Computed values

At the PBEsol level, orthorhombic In$_{2}$TlAl$_{2}$Sb$_{5}$ (#44) (6 GPa) (remark: without LO-TO splitting) shows a highest Γ-point phonon frequency of 346 cm^-1.
According to LDA, hexagonal ZrMoP (#189) has a density of states within about 0.2 eV of the Fermi energy of 0.427 states/eV per atom.
According to PBEsol, hexagonal Y$_{3}$AgAl$_{5}$ (#189) has a density of states within about 0.2 eV of the Fermi energy of 0.374 states/eV per atom, a shear modulus (VRH average) of 57.58 GPa, an aggregate Young's modulus Y (VRH) of 140.5 GPa, a single-crystal elastic constant C11 of 145.5 GPa, a single-crystal elastic constant C12 of 47.31 GPa and a single-crystal elastic constant C13 of 57.33 GPa.
According to optB88-vdW, Hf3Zn2In (P4/mmm) (remark: doubtful: it includes the strain energy of another functional's geometry) has a heat of formation of -0.2 eV/atom.
According to HSE06, tetragonal Ni$_{2}$CuSn (#139) has a density of states within about 0.2 eV of the Fermi energy of 0.422 states/eV per atom and an average v$_{F}$ of 6.972 10⁵ m/s.
According to revTPSS, tetragonal TiVRu$_{2}$ (#123) (remark: doubtful: it includes the strain energy of another functional's geometry) has a ΔE$_{mix}$ vs. Pm$\bar{3}$m VRu and Pm$\bar{3}$m TiRu of 8.063 meV atom⁻¹.
According to HSE06, hexagonal Lu$_{3}$Y$_{2}$GaN$_{6}$ (#187) has a computed VBM–CBM gap of 2.2 eV.
According to MACE-MPA-0 (machine-learned potential), tetragonal Zr$_{8}$Pt$_{2}$AgAu (#139) (remark: without LO-TO splitting) has a highest Γ-point phonon frequency of 215 cm^-1.
According to PET-OMat-S+D3(BJ) (machine-learned potential), monoclinic ordered Sc$_{0.25}$In$_{0.25}$Al$_{0.5}$N (#12) (remark: without LO-TO splitting) has a highest Γ-point phonon frequency of 652 cm^-1.
At the Stillinger-Weber (force field) level, monoclinic ordered Cd$_{0.25}$Zn$_{0.75}$Se$_{0.25}$Te$_{0.5}$S$_{0.25}$ (#6) shows a polycrystalline transverse sound velocity of 2.404 km s⁻¹ and a Debye temperature from elastic wave velocities of 270.1 K.
At the vdW-DF-C09 level, orthorhombic TaTiGe (#69) shows a density of states within about 0.2 eV of the Fermi energy of 0.628 states/eV per atom.
According to rVV10, monoclinic AuPS$_{2}$ (#8) (under uniaxial strain of +0.8% in the [001] direction) (remark: without LO-TO splitting) has a highest Γ-point phonon frequency of 624 cm^-1.
According to MACE-MPA-0 (machine-learned potential), tetragonal MgYNO (#123) has a min. optical phonon freq. at Γ (imag. as negative) of -112.1 cm^-1.
At the r2SCAN level, tetragonal ordered SrS$_{0.2}$Se$_{0.8}$ (#139) (2 GPa) shows a computed VBM–CBM gap of 2.6 eV.
At the PET-OMat-S (machine-learned potential) level, CaLaPtCu (P3m1) shows a heat of formation of -0.6 eV/atom.
At the mBEEF level, cubic NaLi$_{2}$As (#225) shows a computed VBM–CBM gap of 1.8 eV.
At the MS-B86bl level, hexagonal Mg$_{6}$AgGa$_{2}$ (#189) shows an average volume per atom of 20 Å³ per atom.
According to HSE06, tetragonal ordered Ga$_{0.25}$Sc$_{0.25}$In$_{0.5}$N (#139) (8 GPa) has a min. optical phonon freq. at Γ (imag. as negative) of -94.46 cm^-1.
At the rVV10 level, h-GaTe (under uniaxial strain of +1.2% in the [1$\bar{1}$00] direction) shows a min. optical phonon freq. at Γ (imag. as negative) of 16.56 cm^-1.
According to r2SCAN, monoclinic BiSbGeO$_{5}$ (#8) has a direction-averaged optical dielectric constant of 4.708 and a zero-frequency electronic refractive index (directional average) of 2.170.
At the r2SCAN level, cubic Ba$_{2}$LuAsO$_{6}$ (#225) shows an average volume per atom of 13 Å³ per atom.
According to r²SCAN+rVV10, orthorhombic PdAu$_{5}$ (#65) has an average volume per atom of 17 Å³ per atom.
At the BLYP level, Ba2AuO2Br (R-3m) (remark: doubtful) shows a hole conductivity effective mass (directional harmonic mean) of 5.103 mₑ.
According to HSE12s, NbVWSi6 (Fmm2) has a density of states within about 0.2 eV of the Fermi energy of 0.262 states/eV per atom.